- AuCuFe₂O₄ (P6̄m2), +2.4% equibiaxial strain in (0001): DFT (PBEsol) (remark: doubtful: it relaxed to a cell whose proportions differ from the given one's by over 8%) V/N 10.6 Å3/atom
- Sc₃InO (Pm3̄m): r2SCAN meta-GGA a 4.443 angstrom, D_calc 5.029 g/cc, average nearest-neighbor distance 2.406 angstrom, shortest center-to-vertex distance in the O coordination polyhedron 2.222 angstrom, first-shell O bond distance (max.) 2.222 angstrom
- Sr₃Mo₂Se₇ (I4/mmm): DFT-LDA net magnetization 0.20 μB/atom
- Ba₂MnNbO₆ (Fm3̄m), ferromagnetic configuration: r2SCAN meta-GGA a 8.101 angstrom, D_calc 6.478 g/cc, average nearest-neighbor distance 2.178 angstrom
- Mn2Fe4CoNi5 (Pmm2), +1% uniaxial strain along [010], other dimensions held: HSE06 hybrid DFT DOS near EF (about ±0.4 eV) 0.385 states/eV per atom, near-EF spin polarization -44.49 %, maximum site-projected spin moment 3.765 μB
- Zr₂MnFeIr₂Al₂ (P4̄m2): rVV10 (remark: without LO-TO splitting) top zone-centre optical mode 326 cm^-1
- C₇H₇NO₃Te (P1̄): HSE06+D3 D_calc 2.252 g/cc, average nearest-neighbor distance 1.220 angstrom, a 6.437 angstrom, b 7.680 angstrom, lattice constant c 8.459 angstrom, mean first-shell distance at the Te site 1.863 angstrom
- GdY₃Cu₂O₈ (Amm2), +1% axial strain in the [010] direction: DFT (PBEsol) computed Eg 0.00 eV
- Pb₃SnSeTe₂S (Fmm2): r2SCAN meta-GGA harmonic mean of the directional hole effective masses 0.103 m₀
- ZrSeTe (P2/m): r2SCAN+D3(BJ) DOS near EF (about ±0.4 eV) 0.167 states/eV per atom, energy relative to the ordered C2/m structure 7.502 meV per atom
- ScIr2In (Fm-3m): optB88-vdW formation energy -0.67 eV/atom
- SrGe₂I₆ (C2/m), +2% equibiaxial strain in (001): mBEEF effective mass of electrons 0.56 m₀